First-principles data

* Sb2AsTe (space group R-3m): r2SCAN+rVV10 total magnetic moment per atom 0.00 μB per atom
* MgCd3Se4 (space group P-43m): HSE06 total magnetic moment per atom 0.00 μB per atom
* Cu7FeV8O32 (space group Cm): r2SCAN+U+rVV10 (remark: the magnetic order is undecided) total magnetic moment per atom 0.10 μB per atom
* CaMg2F6 (space group C2/m): r2SCAN total magnetic moment per atom 0.00 μB per atom
* Ba5MgIr4O18 (space group P1): r2SCAN total magnetic moment per atom 0.00 μB per atom
* γ-germanium(II) telluride (space group Pnma): r2SCAN+rVV10 total magnetic moment per atom 0.00 μB per atom
* RbLi3Se2 (space group C2/m): r2SCAN+rVV10 total magnetic moment per atom 0.00 μB per atom
* La4Zn2O (space group Fd-3m): r2SCAN+rVV10 total magnetic moment per atom 0.00 μB per atom
* Sc2Ni3Ge4 (space group Cmce): r2SCAN total magnetic moment per atom 0.00 μB per atom
* Tm3As2S (space group Immm): r2SCAN (remark: 4f moments left out) total magnetic moment per atom 0.00 μB per atom
* Tl3Cu2Br6 (space group I4/mmm): r2SCAN total magnetic moment per atom 0.03 μB per atom
* HfIr2 (space group I4_1/amd): PBEsol total magnetic moment per atom 0.00 μB per atom
* Tb2MgGe2 (space group P4/mbm): r2SCAN (remark: 4f moments left out) total magnetic moment per atom 0.00 μB per atom
* CaGeN (space group P4/nmm): HSE06 total magnetic moment per atom 0.00 μB per atom
* CdAu4Ge2S7 (space group Cc): HSE06 total magnetic moment per atom 0.00 μB per atom
* SrInI3 (space group Cmcm): r2SCAN+rVV10 total magnetic moment per atom 0.00 μB per atom